Calculated properties

With DFT-PBE, we obtain for yttrium nickel arsenide (Y2NiAs2) (P63/mmc, hexagonal) a V/N of 20.8 Å³/atom.